First-principles data

LC-ωPBE-D3(BJ)/SMD//B3LYP-D4 run on aqueous Y-O scission with OH⁻ as the etching species (Y(OH)F(H₂O)-OY(OH)₂(H₂O) cluster for Y₂O₃), hydrolytic pathway, 1 M etchant, 3 added explicit waters (remark: this method missed its lab check; the change with temperature is unreliable; the metal has fewer neighbors than in many solids, so may react far more easily than its film; the metal may hold too few waters; ωB97M-V's barriers on metals are below measured ones; forms with a further bridge, which can be much lower, were left out) finished: lg(k/s⁻¹) per bond from Eyring theory at 80 °C and c(etchant) = 1 mol/L = 7.1
DFT (r2SCAN) run on ZrSiO4 (I41/amd), vacancy of Zr, charge -2 finished: Bader charge on a single O atom at 1.9 Å from the defect centre = -0.79 e, mean QTAIM charge q(O) of 3 atoms 2.2 Å from the centre of the defect = -1.44 e, Bader charge on a single O atom at 2.3 Å from the defect centre = -0.85 e, Bader charge on a single O atom at 2.4 Å from the defect centre = -1.43 e, Bader charge on a single O atom at 2.5 Å from the defect centre = -1.45 e, Bader charge on a single O atom at 2.6 Å from the defect centre = -1.46 e
r2SCAN+rVV10 run on polar o-phase (Pca21) Hf₀.₅Zr₀.₅O₂ (001) film with 4 layers of metal ions and vacuum on both sides, c-axis polarization, alternating hafnium and zirconium planes, uptake of 1 OH⁻ per 26 Å² on the positive face and as many H⁺ on the negative face (remark: not checked against measurements) finished: average bond length of 2-fold coordinated O at the positive polar surface = 2.00 Å, average Bader charge of O_2c on the P+ surface = -1.29 e, average bond length of 4-fold coordinated O at the positive polar surface = 2.21 Å, average Bader charge of O_4c on the P+ surface = -1.36 e, avg. OH–cation bond length (CN 2, positive polar face) = 2.24 Å, average Bader charge of OH coordinated to 2 cations on the positively polarized surface = -0.71 e
DD-RSH-CAM run on tetragonal barium metatitanate, Zr replacing Ba (Zr_{Ba}) (remark: the perfect host is probably unstable at 0 K) finished: ZPL (h⁺ capture at q = +1) = 3.58 eV, lattice relaxation energy for hole capture by the +1 charge state = 1.23 eV, mean phonon energy of the q → q + 1 hole-capture transition with q = +1 = 81 meV, lower limit of the Huang-Rhys parameter for hole capture at q = +1 = 15.3, crossing-point barrier for nonradiative multiphonon hole capture by the center in charge state +1 = 1.12 eV, luminescence band maximum for radiative capture of a hole by the defect with charge +1 = 2.35 eV
HSE06 ΔSCF on r2SCAN geometries run on Ga-Zn-O in the amorphous phase (Ga:Zn at. ratio 5:1), Ga atom (with a share of the trapped electrons; neighbours O at 1.86, 1.90 and 1.93 Å; nearest metal Ga at 2.80 Å; 1.54 Å from the defect) at an O vacancy (charge 0; the missing O was bonded to 2 Ga and 2 Zn; nearest metals Ga at 1.5 Å, Ga at 1.7 Å, Zn at 2.5 Å, Zn at 2.6 Å and Ga at 3.3 Å) (remark: not checked against measurements; a learned potential made the glass) finished: Ga 2p chemical shift in binding energy, referenced to the average of all Ga sites in the defect-free film = 0.02 eV
HSE06 on r2SCAN+rVV10 geometries run on free-standing (0001) film of 9 cation layers cut from layered hexagonal (P63/mmc) AlN, indices defined for lattice constants 3.3, 3.3, 4.1 Å, nothing adsorbed (remark: not checked against measurements; the k-mesh can miss a band edge) finished: mean ionization potential (IP) of the top and bottom surfaces = 5.77 eV, E_vac − E_CBM averaged over both faces = 1.33 eV, calculated electronic band gap (counting any surface states) = 4.43 eV
hybrid DFT (HSE06) run on 4H-carborundum, H–P complex (Hᵢ–P_{Si}), 4H polytype, charge +1, spin 1/2, on the hexagonal site of Si, about C3v symmetry, nucleus: C with 1 H at 1.09 Å and 3 Si at 1.86 Å, 2.84 Å from the atom with the most spin (remark: this charge is never the stable one) finished: ¹³C hyperfine tensor eigenvalue with the smallest absolute value = 18.5 MHz, intermediate-magnitude principal value of the ¹³C hyperfine tensor = 18.5 MHz, largest-magnitude principal component of the carbon-13 HFC tensor = 38.8 MHz, core-polarization correction to the ¹³C Fermi-contact hyperfine coupling = -7.18 MHz
TASK on r2SCAN geometries run on InP (F-43m) with Te replacing 3.7% of the P atoms (7.3×10²⁰ cm⁻³), non-SOC calculation, ordered array of charge-neutral dopants, undoped r2SCAN+rVV10 cell parameters (remark: not checked against measurements) finished: number of free electrons per dopant atom = 1
optB88-vdW//rev-vdW-DF2 run on surface dissociation step CH₃C(CH)OH* + * → CH₃C(CH)O* + H* on Al/Co-terminated CoAl(110) (remark: the same calculation in rev-vdW-DF2 missed its lab check) finished: forward activation barrier from the adsorbed reactant = 0.44 eV
DFT (PBEsol) run on Hf adatom on the Al termination of DO22 Al₃Hf(112), lowest-energy surface reconstruction found within the (1×1) cell (remark: the same calculation in r2SCAN missed its lab check on pure metals' adatoms; its lowest form is Hf on Al's site plus Al adatom; a lower path may exist; no saddle was resolved above the path's highest minimum; the saddle point is unconfirmed) finished: energy of the saddle point for diffusion perpendicular to [11-1] with respect to the unreconstructed defect = 0.55 eV
rev-vdW-DF2//r2SCAN+rVV10 run on amorphous Si3N4 with 4.3 NH2 and 4.3 NH per nm², tricarbonyl(1,3-cyclohexadiene)ruthenium adsorbed on a full inhibitor layer of acetic acid (bound by AcOH + NH2* → C2H3O2* + NH3; 4.3 per nm²), less one molecule per cell,, 1.16 nm² cell (remark: not checked against measurements; one patch of a glass that a learned potential made; the slab has a lower form) finished: molecular adsorption energy (negative if bound) = -0.64 eV
CCSD(T)//ωB97M-V run on the gas-phase reaction BH2(OMe) → BH3 + HCHO (remark: not checked against measurements) finished: one-step activation enthalpy at 298 K = 238.6 kJ mol⁻¹
hybrid DFT (HSE06) run on V_O + N near the interface of a-Al₂O₃ on bixbyite In₂O₃(001), z = 0.1 Å into amorphous Al₂O₃, with z = 0 at interface 1 (remark: one site in one model) finished: total spin magnetisation in charge state +1 = 0.00 μ_B, nearest-neighbor distance of the N atom, to O, charge state +1 = 1.452 Å, net atomic charge on the N atom from IAO population analysis, charge state +1 = -0.59 e
HSE06 on r2SCAN geometries run on non-crystalline In–Ga–Zn oxide with [In]:[Ga]:[Zn] = 1:4:1, O atom (bonded to 2 Ga and 1 Zn; to 3 Ga without the defect; 2.55 Å from the defect) at an O vacancy (charge +2; the missing O was bonded to 1 In and 2 Ga; nearest metals Ga at 1.7 Å, Ga at 2.1 Å, In at 2.8 Å, Zn at 3.0 Å and Ga at 3.4 Å) (remark: such values missed their lab check; a learned potential made the glass) finished: C_Q(¹⁷O) = 4.47 MHz
transition-state theory on rev-vdW-DF2//r2SCAN+rVV10 run on bare Mo(110), reaction MoO2Cl2 → MoO2Cl* + Cl* at a full inhibitor layer of trichloro(propyl)silane (bound by Si(nPr)Cl3 → SiC3H7* + 3 Cl*; 2.0 per nm²), less one molecule per cell,, 1.54 nm² cell, gas at 10 Pa (remark: not checked against measurements; an unconfirmed saddle; the inhibitors move aside, over an unknown barrier; the reference layer relaxed to a lower form; with estimated vibrations) finished: Arrhenius activation energy of the reaction from the adsorbed state at 400 °C = 0.15 eV, log10 of the forward rate constant from the adsorbed state (s⁻¹) at 400 °C = 12.1, log10 of the reverse rate constant in s⁻¹ at 400 °C = 10.2, log10 of the gross forward rate per site in s⁻¹ at 400 °C, not corrected for the reverse reaction = 4.2
ωB97M-V/SMD//B3LYP-D4 run on the first transition state in the aqueous cleavage of the Ge-O bond of Ge(OH)2F-OGe(OH)3 (a cluster model of GeO2) by acid hydrolysis with H3O⁺, 3 further explicit waters, etchant at 1 mol/L, associative path; at this point: Ge-O forms finished: Ge–O(leaving group) Wiberg bond index = 0.75, central Ge atomic charge (IAO) = 1.84 e, partial charge on the leaving oxygen from intrinsic atomic orbital analysis = -0.92 e, forming-bond Ge–O Wiberg index = 0.07